harmonic transition-state theory on RPBE//rev-vdW-DF2 gives the decomposition of surface-bound SiH2F to surface-bound SiH2 and fluorine adatom on Ru(0001) a log10 of the forward rate coefficient in s⁻¹ at 200 °C of -3.4, a log10 of the forward rate coefficient in s⁻¹ at 300 °C of -0.6, a log10 of the forward rate coefficient in s⁻¹ at 400 °C of 1.4 and a log10 of the reverse rate coefficient in s⁻¹ per surface site at 300 °C, for unit coverages of the reacting species of 9.8.

harmonic transition-state theory on RPBE//rev-vdW-DF2 gives the reaction MoCp(CO)2(NO)* → MoCp(CO)(NO)* + CO* on Mo(110) precovered with 11.4 O per nm² (supercell area of 1.75 nm²) (remark: the layer rearranges into a higher form than its reference, and a lower one may exist; the layer has a lower arrangement that the search missed; the barrier may be too high, as the path starts above the reactants' lowest state) a log10 of the forward rate coefficient in s⁻¹ at 200 °C of -1.5, a log10 of the forward rate coefficient in s⁻¹ at 300 °C of 0.8, a log10 of the forward rate coefficient in s⁻¹ at 400 °C of 2.5 and a log10 of the reverse rate coefficient in s⁻¹ per surface site at 300 °C, for unit coverages of the reacting species of -5.5.